Computed values

| formula | space group | case | lab value | functional | remark | magnetic moment per atom [μB/atom] |
|---|---|---|---|---|---|---|
| Tl₂VCS | P-6m2, hexagonal | - | - | PBE | - | 0.17 |
| Fe2CoNi2 | I4/mmm | - | - | r2SCAN | - | 1.69 |
| Co9Ag2Cu | Pm | - | - | PBE | - | 1.19 |
| fcc Fe | Fm-3m | (001) surface, 3.5 Å film | - | PW91 | not the ground state | 2.81 |
| fcc cobalt | - | (110) face, 6.2 Å film | - | PBE | - | 1.73 |
| nickel | - | film with its surfaces parallel to the (10-10) planes, about 9 Å thick, with Pt for the outermost Ni | - | revPBE | - | 0.59 |
| Co₂Al | P-3m1, trigonal | - | - | PBEsol | - | 0.67 |
| LiLaVO4 | P4/nmm | (100) surface, 7.6 Å film | - | HSE03 | - | 0.14 |
| VTaO4 | I-4m2 | - | - | PBEsol | - | 0.32 |
| MnCo2Ge | Fm-3m | - | saturation moment per atom = 1.28 μB (L21, spontaneous magnetisation at 4.2 or 5 K) | PBEsol | - | 1.25 |
| NiAs-type chromium monotelluride | - | (10-10) face, 10.7 Å film | - | PBE | - | 1.99 |
| CoFe | P2/c | (001) surface, 8.0 Å film | - | PBEsol | - | 2.21 |
| tetrataenite (NiFe) | - | (101) face, 12.1 Å film | - | PBE | - | 1.64 |
| CrFeCoSi | F-43m, cubic | (110) face, 8.0 Å film | - | PBE | doubtful | 1.03 |
| ZnNi3O4 | Pm-3m | - | - | LDA (VWN) | not the ground state | 0.00 |
| Mo3IrO8 | P2/m | - | - | PBEsol | doubtful: two programs disagree under PBEsol | 0.40 |